Calculated properties

r2SCAN+U+rVV10 gives NiAs2O6 in P-31m a shear modulus of 100 GPa and a Young's modulus of 254 GPa.

DFT-r2SCAN gives GaAl5Te9 in Cm a shear modulus of 17 GPa and a Young's modulus of 41 GPa.